{"compound": "C5H9NO6S", "space_group": "P-1", "method": "rVV10", "theoretical band gap [eV]": 2.92}
{"compound": "Al2PN", "space_group": "#38", "method": "HSE12s", "theoretical band gap [eV]": 0.96}
{"compound": "CuAgF2", "space_group": "#51", "method": "vdW-DF3-opt2", "theoretical band gap [eV]": 0.00}
{"compound": "ordered Ba0.5Sr0.5Se0.75Te0.25", "space_group": "#139", "system": "pressure: 6 GPa", "method": "B1WC", "theoretical band gap [eV]": 2.33}